Calculated properties

LaYO₃ (space group Ibca), (011) face; r²SCAN; γ_surf: 1.1 J/m²
Sc3VO6 (space group R-3), (21-34) surface; HSE06, as a correction to r²SCAN+rVV10 (remark: about 0.5 eV more on a face of like energy); IP (HSE06): 4.62 eV; HSE06 electron affinity of the most stable surface: 1.70 eV
In₂HfS₃ (space group P2₁/m); r²SCAN+rVV10; elastic shear modulus: 15 GPa; E: 37 GPa
Zr₈Sn₄CN₃ (space group P-3m1), (10-10) face; r²SCAN; γ_surf: 1.3 J/m²
Co₃Ge₅Si (space group C2/m), (110) face; r²SCAN; WF: 4.5 eV
K3InSb2 (space group Ibam), (141) surface; r²SCAN+rVV10; γ_surf: 0.3 J/m²
D022 NbPd₃; GGA-PBEsol; mean energy for a set of vacant lattice sites: 1.83 eV
Fe7Pt6 (space group R-3m); r²SCAN; ρ: 14.74 g cm⁻³; energy relative to competing phases: 129 meV per atom; energy of cohesion: 5.33 eV per atom; density of states at the Fermi level: 0.52 per eV per atom
Sc₃TiN₄ (space group Cmmm); r²SCAN; elastic shear modulus: 183 GPa; E: 436 GPa
ScZr7 (space group P-6m2); r²SCAN; magnetization M: 0.0 μB/atom
Sr₆CaSn(BO₃)₆ (space group R-3), bromine interstitial (Brᵢ); r²SCAN, against HSE06's band edges; depth of the donor charge transition level from the CBM: 3.94 eV; acceptor ionization energy: 2.12 eV; deepest defect energy level (above the VBM or below the CBM, whichever is closer): 2.12 eV
CuGe₂As₃ (space group Cc), (101) face, slab: large; RPBE; DFT (RPBE) adsorption energy for H*: -0.30 eV
cubic Sc₂O₃ (space group Ia-3), hydrogen interstitial (Hᵢ); r²SCAN, against HSE06's band edges; depth of the donor charge transition level from the CBM: 2.07 eV; deepest defect energy level (above the VBM or below the CBM, whichever is closer): 2.07 eV; acceptor ionization energy: 3.63 eV; ΔE_form(H_i, q = +1) at the VBM: -1.85 eV
SrNb₂O₆ (space group C2/c); HSE; ΔEf: -2.9 eV per atom
LaAc₄Pt₄ (space group C2/m); r²SCAN; elastic shear modulus: 23 GPa; E: 60 GPa
Y₂Ni₂Cu (space group Immm), (001) face, nonmagnetic calculation; GGA-PBEsol; WF: 2.8 eV